Computed values

formula  space group  method  electron effective mass m* [m_0]
CsRbCa2Bi2  P4mm  r2SCAN+rVV10  0.20
C9H8O4  P-1  r2SCAN+rVV10  8.70
ErHPo  P-6m2  r2SCAN  0.36
CsLa2CuTeS3  Cmcm  r2SCAN+rVV10  0.58
CsTlTe  C2/m  r2SCAN+rVV10  0.46
MgHgCd2Se4  I-42m  r2SCAN+rVV10  0.12
Cs3PmNb2O8  P-3m1  r2SCAN  0.95
CN  Pnnm  r2SCAN  0.96
zinc tin arsenide (ZnSnAs2)  P-4m2  r2SCAN+rVV10  0.03
Sr2Pb2YCu3O8  Pmna  r2SCAN  0.94
Eu3WO6(BO3)  P63  r2SCAN  41.00
dicesium pentasulfide (Cs2S5)  P212121  r2SCAN+rVV10  1.80
Sr3Al2N4  C2/c  r2SCAN  1.20
Ge2VBr6  C2/m  r2SCAN+U+rVV10  0.64
C14H10Br2CuN4  P21/c  r2SCAN+rVV10  41.00
CdGa2Br2Cl6  P-3  r2SCAN+rVV10  0.48